Ru(10-10) + 1.1 F nm⁻² (terrace), etch step *RuO2 + *F → RuO2F(g) (the Ru is an adatom, and takes F from the terrace), 0.92 nm² cell; transition-state theory on rev-vdW-DF2//r2SCAN+rVV10 (remark: not checked against measurements; its electronic state is in doubt; r2SCAN+rVV10's magnetism here may be an artefact; the products lie above the transition state); log10 of the rate constant for crossing the barrier (in s⁻¹) at 25 °C 0.6; log10 of the rate constant for crossing the barrier (in s⁻¹) at 250 °C 5.7; log10 of the rate constant for crossing the barrier (in s⁻¹) at 600 °C 8.4